Simulation summary

r²SCAN-D4//ωB97X-D3(BJ) run on gas-phase reaction Si(CH3)3(N(CH3)2) + Si(OH)(OSiH3)3 → Si(OH)(CH3)3 + Si(OSiH3)3(N(CH3)2), second reactant: a molecular model of a lone silanol; surface modeled: silica (remark: not checked against measurements) finished: enthalpy change from reactants to products at 298 K = -7.1 kJ/mol
HSE06 + one-dimensional multiphonon theory run on wurtzite GaN (P63mc), interstitial Ni, net spin 1 μB at charge +1 and 0 μB at charge 0 (remark: from an extrapolated curve; depends on where the coupling is taken; such values missed their lab check badly, and real capture can be far faster) finished: hole-capture cross section of the 0 charge state at 300 K, direct multiphonon process = 2.1e-22 cm², hole-capture cross section of the 0 charge state at 150 K, direct multiphonon process = 3.1e-23 cm², hole-capture cross section of the 0 charge state at 450 K, direct multiphonon process = 1.9e-21 cm², C_p (300 K, direct multiphonon capture, defect charge q = 0 before capture) = 2.1e-15 cm³/s, apparent activation energy E_σ for hole capture at charge 0, from the cross-section near 300 K = 0.11 eV
HSE06 on r²SCAN geometries run on amorphous multicomponent oxide with In, Ga and Zn cations in a mole ratio of 1:2:1, Ga atom (with a share of the trapped electrons; neighbours O at 1.85, 1.88 and 1.95 Å; nearest metal In at 2.53 Å; 1.6 Å from the defect) at an O vacancy holding one H (charge -1; as H on metal; the missing O was bonded to 1 In, 2 Ga and 1 Zn; nearest metals Ga at 1.6 Å, In at 1.8 Å, Ga at 2.1 Å, Zn at 2.6 Å and Zn at 3.6 Å) (remark: such values missed their lab check; a learned potential made the glass; metals trap two of the electrons, and in HSE06 such forms are almost never as stable as charge +1; the sign means little, as η is near 1) finished: ⁷¹Ga NMR quadrupolar coupling parameter C_Q = -24.4 MHz, asymmetry parameter of the nuclear quadrupole interaction = 0.98
r2SCAN run on Ta-site B in amorphous Ta50Si20N30, mean of the per-site values (remark: not checked against measurements; a learned potential made the glass; some hops differ from the host atom's; sites were chosen for an easy hop of the host's atom) finished: E_b(solute–V_Ta), neighbouring pair, positive for attraction = -0.08 eV, activation energy offset from tantalum self-diffusion by vacancy hopping (migration energy difference minus vacancy binding energy) = -0.83 eV
r2SCAN run on ZnS (F-43m), 90° Shockley partial, Burgers vector 1/6⟨112⟩, line along ⟨110⟩, glide plane (111), lowest core structure found, dipole array with cores 18 Å apart (remark: not checked against measurements) finished: lower end of the bond-angle range at the Zn core = 90 degrees, maximum bond angle at the Zn core = 122 degrees, min. ΔV_Voronoi/V_bulk, Zn core = -4.0 %, max[(V_Voronoi − V_bulk)/V_bulk] over atoms at the Zn core = 14.1 %
r²SCAN on r²SCAN+rVV10 geometries run on amorphous SiO2 surface at a coverage of 4.1 OH per nm², Si atom (in C4H12NSi; bonded to 2 H and N, and to O of the surface) of the adsorbed product of the step O-H* + SiH2(NHtBu)2 → O-SiH2(NHtBu)* + tBuNH2, adsorbed at a surface density of 0.69 × 10¹⁴ per cm² (remark: one small patch, and a learned potential made the glass; the surface is metastable, as it has a lower form; the product may have lower forms) finished: ground-state q_Bader(Si) = 2.89 e, net Bader charge of the core-ionized silicon atom, core-hole charge included = 2.56 e, increase in the adsorbate's Bader electron population with the core hole (an overestimate of the charge transfer) = 0.23
LAK on r²SCAN geometries run on a-InGaZnO4 model prepared by cooling at 3 K/ps, Zn atom (bonded to 4 O; 3.06 Å from the defect) at an O vacancy holding one H (charge -1; as H on metal; the missing O was bonded to 1 Ga and 3 Zn; nearest metals Zn at 2.0 Å, Ga at 2.0 Å, In at 2.1 Å, Zn at 2.8 Å and Ga at 2.9 Å) (remark: such values missed their lab check; a learned potential made the glass; metals trap two of the electrons, and in HSE06 such forms are almost never as stable as charge +1) finished: ⁶⁷Zn quadrupole coupling C_Q (eQV_zz/h) = 17.3 MHz
r2SCAN run on Ti (P63/mmc), B migration by the interstitial mechanism, at the highest saddle for diffusion in three dimensions, B next to 6 Ti finished: energy ħω of the lower of the two B modes transverse to the diffusion path (frozen lattice) = 52 meV, higher vibrational energy ħω of B perpendicular to the migration path (host atoms fixed) = 85 meV
transition-state theory on rev-vdW-DF2//r²SCAN+rVV10 run on clean Cu(111) surface, reaction RuO4 → RuO3* + O* at a full inhibitor layer of acetylacetone (enol) (bound by Hacac → C5H7O2* + ½ H2; 2.7 per nm²), less one molecule per cell,, 1.48 nm² periodic slab, gas held at 10 Pa (remark: not checked against measurements; the product can fall back, so it assumes a further step that takes 1 s; with estimated vibrations) finished: log10(r_net / s⁻¹) per site at 150 °C, competing reactions neglected = -7.0, log10(r_net / s⁻¹) per site at 250 °C, competing reactions neglected = -5.5, log10(r_net / s⁻¹) per site at 350 °C, competing reactions neglected = -4.5
r²SCAN + a Boltzmann size-effect model run on In3Ni2 (P-3m1), (0001) surface orientation, [11-20] transport direction, no grain boundaries, purely diffuse surface scattering (remark: not checked against measurements; its bulk resistivity comes from a calculation that missed its lab check) finished: square-wire resistivity at 295 K and 5 nm linewidth = 31.2 micro-ohm cm, square-wire resistivity at 295 K and 10 nm linewidth = 18.8 micro-ohm cm, square-wire resistivity at 295 K and 20 nm linewidth = 12.4 micro-ohm cm
r2SCAN run on beta-LiAl (Fd-3m) (remark: not checked against measurements) finished: squared free-carrier (Drude) plasma energy = 6.48 eV²
rev-vdW-DF2 run on bare anatase TiO2(101), ordered monolayer of the sulfonic acid C6H6O3S (R-SO3H → RSO3* + H*, R = phenyl, H* on a surface anion), 5.17 molecules per nm², 2 per cell (remark: this kind of calculation missed its lab check; such tilts were far too large) finished: mean polar angle of the tail axes w.r.t. the surface normal = 20 degrees
RPBE run on Mo at a (11-24)[1-100] STGB in hcp Ru, with 1.55 solute atoms per square nanometre (remark: the same calculation in r2SCAN missed its lab check) finished: ΔE_seg of the lowest-energy segregation site vs. the most stable bulk Ru site (negative = favourable) = -0.13 eV
ωB97M-V//r²SCAN+rVV10 run on atomic S adsorbed on amorphous HfO2 with 6.7 OH per nm², coverage 0.84 per nm² (remark: not checked against measurements; one small patch, and a learned potential made the glass; a bond of the surface opens) finished: adsorbate binding energy E_b (more negative = stronger binding) = -2.05 eV
RPBE//r²SCAN+rVV10 run on bare C54-TiSi2(001), reaction SiMe2(NMe2)2 → SiMe2(NMe2)* + NMe2* (with further changes of bonds; SiMe2(NMe2)2 = bis(dimethylamino)dimethylsilane), 1.57 nm² cell (remark: r2SCAN+rVV10 missed its lab check on barriers; a lower path may exist; other bonds change too; the slab has a lower form) finished: energy barrier with respect to the adsorbed state = 0.66 eV, transition-state level, with the zero of energy at the separated reactants = 1.15 eV
ωB97X-D3(BJ) run on TS of the silylation GaF3(g) + Si2H6(g) → Ga(SiH3)F2(g) + SiH3F(g), singlet pathway finished: breaking Ga–F bond length = 1.90 Å, Mayer bond index of the breaking Ga···F bond = 0.52, breaking Si–Si bond length = 2.60 Å, breaking-bond Si-Si bond order (Mayer) = 0.63, bond-forming Ga···Si distance = 2.47 Å, BO_Mayer(Ga–Si) of the forming bond = 0.48
HSE06 ΔSCF run on (100)-oriented orthorhombic Hf0.5Zr0.5O2 on amorphous SiO2, Zr atom (bonded to 7 O at 1.99 to 2.60 Å; 2.4 Å from the defect's centre; 3.9 Å into the orthorhombic Hf0.5Zr0.5O2 from the interface) at an O vacancy (charge +2; 1.8 Å into the orthorhombic Hf0.5Zr0.5O2 from the interface) in a stack (remark: atoms' shifts narrowly missed their lab check; one small model of the interface; the alloy is an ordered stand-in) finished: core-level Zr 3d binding-energy shift (relative to the mean line inside the orthorhombic Hf0.5Zr0.5O2 without the defect) = 0.15 eV
r2SCAN run on alpha-Al2O3, C replacing Al next to Zr replacing Al, charge +2, C3 symmetry, local vibrational mode: the highest of 2, 2-fold degenerate finished: kinetic energy distribution (KED) fraction for the C atom in the defect = 0.75, fraction of the mode's kinetic energy on an O atom 1.30 Å from the defect's C (largest fraction among 3 such atoms) = 0.08, kinetic energy distribution (KED) fraction for the 2nd most contributing of 3 O atoms located 1.30 Å from the defect C = 0.07, kinetic energy distribution (KED) fraction for the 3rd most contributing of 3 O atoms located 1.30 Å from the defect C = 0.07
rev-vdW-DF2//r²SCAN+rVV10 run on initially unpassivated platinum (111) surface with oxygen adsorbed to an areal density of 30.0 atoms/nm², cell area 0.80 nm² (remark: a rebuilt layer, which a real surface needn't reach; r2SCAN+rVV10 missed its lab check on level shifts; r2SCAN+rVV10's magnetism here may be an artefact) finished: φ = 5.97 eV, shift in work function (ΔΦ) caused by the surface modification = 0.05 eV
rev-vdW-DF2//r²SCAN+rVV10 run on Mo(110), with half a layer of O in threefold hollows (2×1), after adsorbing 7.2 Cl per nm², reaction 1/2 Cl2(g) → Cl(surface), 1.12 nm² cell (remark: r2SCAN+rVV10 missed its lab check; a rebuilt layer, which a real surface needn't reach) finished: avg. reaction energy, zero to current coverage = -1.94 eV, average reaction energy from 3.6 per nm² to this coverage = -1.44 eV
RPBE on rescaled r²SCAN geometries run on RhAl (Pm-3m), free-standing 4 nm thick (110) film, 19 atomic layers, 300 K, current along [001] (remark: not checked against measurements) finished: ballistic Landauer conductance per unit width at μ − E_F = -0.2 eV = 21.8 G₀/nm, ballistic Landauer conductance per unit width at μ − E_F = -0.1 eV = 23.8 G₀/nm, ballistic Landauer conductance per unit width at μ − E_F = +0.1 eV = 27.6 G₀/nm, ballistic Landauer conductance per unit width at μ − E_F = +0.2 eV = 32.4 G₀/nm
r²SCAN-D4/SMD//B3LYP-D4 run on Si–O bond cleavage in SiF3-OSi(OH)3 (a cluster model of SiO2) by HF together with H3O⁺ in aqueous solution, with 3 extra water molecules treated explicitly, 1 mol L⁻¹ preassembled etchant, via an associative pathway (remark: this method missed its lab check; the change with temperature is unreliable) finished: decadic logarithm of the Eyring–Polanyi rate per bond in s⁻¹ at 80 °C with the pre-formed etchant complex at 1 mol dm⁻³ = 5.3
ωB97M-V//ωB97X-D3(BJ) run on gas-phase dissociative electron attachment e⁻ + CuCp2 → CuCp + Cp⁻ (remark: not checked against measurements) finished: thermodynamic threshold energy at 0 K = 0.10 eV
rev-vdW-DF2 run on Mo(CH3C(CH2)(CH3)N) adsorbed on Mo/Si-terminated tetragonal MoSi2(110) finished: d_min(N–Mo), adsorbate N to surface Mo = 2.29 Å, internal C-H bond length of the adsorbate = 1.16 Å, adsorbate C–C bond length = 1.53 Å, internal Mo-N bond length of the adsorbate = 2.02 Å, internal C-N bond length of the adsorbate = 1.48 Å